DFT results

1. CaBi$_2$ (No. 63): r2SCAN+rVV10, from the optical spectrum ħω_p (Drude) 5.04 eV
2. CdInSbTe (No. 29): r2SCAN+rVV10 mass per unit volume 5.71 g/cc, energy relative to competing phases 22 meV atom⁻¹, cohesive energy of the solid 2.66 eV per atom
3. AgSe$_2$ (No. 58): r2SCAN magnetic moment 0.00 μ_B/atom
4. HfTaC$_2$ (No. 166): r2SCAN with the coupling to phonons Sommerfeld constant γ from r2SCAN 3.95 mJ/(mol K²)